First-principles data

BaSbBr (Fdd2) | PET-OMat-S+D3(BJ) (machine-learned potential) (remark: without LO-TO splitting) | ω_max(Γ): 115 cm⁻¹
Mo3Ru3Co (R3m) | PET-OMat-S (machine-learned potential) (remark: without LO-TO splitting) | ω_max(Γ): 218 cm⁻¹
MnFeTe2 (P-3m1) | PET-OMat-S (machine-learned potential) (remark: without LO-TO splitting) | ω_max(Γ): 202 cm⁻¹
ZrTa2Si6 (C222) | PBE (remark: without LO-TO splitting) | ω_max(Γ): 392 cm⁻¹
AgCuZn2 (P4/mmm) | PBE (remark: without LO-TO splitting) | ω_max(Γ): 176 cm⁻¹
In2PSb (P3m1) | PBE (remark: without LO-TO splitting) | ω_max(Γ): 280 cm⁻¹
InSbSeTe2 (R3m) | PBE+D3(BJ) (remark: without LO-TO splitting) | ω_max(Γ): 176 cm⁻¹
CoAg (P-6m2) | PBE (remark: without LO-TO splitting) | ω_max(Γ): 207 cm⁻¹
SrCuZnGe2 (I-4m2) | PET-OMat-S (machine-learned potential) (remark: without LO-TO splitting) | ω_max(Γ): 207 cm⁻¹
PdNi2 (P-3m1) | MEAM (force field) (remark: without LO-TO splitting) | ω_max(Γ): 254 cm⁻¹
SnPtS2Se2 (C2/m) | SevenNet-0+D3(BJ) (machine-learned potential) (remark: without LO-TO splitting) | ω_max(Γ): 296 cm⁻¹
Al4PAsSb2 (Cm) | MACE-MPA-0 (machine-learned potential) (remark: without LO-TO splitting) | ω_max(Γ): 394 cm⁻¹
InAlO3 (R3c) | PBEsol (remark: without LO-TO splitting) | ω_max(Γ): 676 cm⁻¹
HfWN2O2 (Pc) | PET-OMat-S (machine-learned potential) (remark: without LO-TO splitting) | ω_max(Γ): 831 cm⁻¹
Ti2SiGe (C2/m) | PET-OMat-S (machine-learned potential) (remark: without LO-TO splitting) | ω_max(Γ): 358 cm⁻¹
SnGeS4 (P2/m) | PET-MAD-S 1.6+D3(BJ) (machine-learned potential) (remark: without LO-TO splitting) | ω_max(Γ): 379 cm⁻¹
PtNi6 (C2/m) | MEAM (force field) (remark: without LO-TO splitting) | ω_max(Γ): 270 cm⁻¹
PbSn4SeTe4 (I4mm) | PBE (remark: without LO-TO splitting) | ω_max(Γ): 135 cm⁻¹
AuCuSn2 (P-3m1) | PBEsol (remark: without LO-TO splitting) | ω_max(Γ): 211 cm⁻¹
Ni2GaAl2 (P3m1) | SevenNet-0 (machine-learned potential) (remark: without LO-TO splitting) | ω_max(Γ): 307 cm⁻¹
ScCu2N2I (P-6m2) | PET-MAD-S 1.6 (machine-learned potential) (remark: without LO-TO splitting) | ω_max(Γ): 402 cm⁻¹
Sc5InN6 (Cmmm) | MACE-MPA-0 (machine-learned potential) (remark: without LO-TO splitting) | ω_max(Γ): 569 cm⁻¹
CdMnTe2 (P-3m1) | LDA (remark: without LO-TO splitting) | ω_max(Γ): 154 cm⁻¹
Al5PAs4 (I-4) | SevenNet-0 (machine-learned potential) (remark: without LO-TO splitting) | ω_max(Γ): 375 cm⁻¹
ZrSnS4 (P2/m) | PBE+D3(BJ) (remark: without LO-TO splitting) | ω_max(Γ): 329 cm⁻¹
Pd3Ni (C2/c) | EAM (force field) (remark: without LO-TO splitting) | ω_max(Γ): 234 cm⁻¹
AlVC2 (P3m1) | MACE-MPA-0 (machine-learned potential) (remark: without LO-TO splitting) | ω_max(Γ): 771 cm⁻¹
WMoC (I-4m2) | PBE (remark: without LO-TO splitting) | ω_max(Γ): 742 cm⁻¹
CdSiS3 (P3m1) | PBE+D3(BJ) (remark: without LO-TO splitting) | ω_max(Γ): 478 cm⁻¹
Ga2Al2SiO8 (C2/m) | PBEsol (remark: without LO-TO splitting) | ω_max(Γ): 862 cm⁻¹
Sn3STe2 (P-3m1) | PBEsol (remark: without LO-TO splitting) | ω_max(Γ): 179 cm⁻¹
HfTiN2 (P-6m2) | MACE-MPA-0 (machine-learned potential) (remark: without LO-TO splitting) | ω_max(Γ): 597 cm⁻¹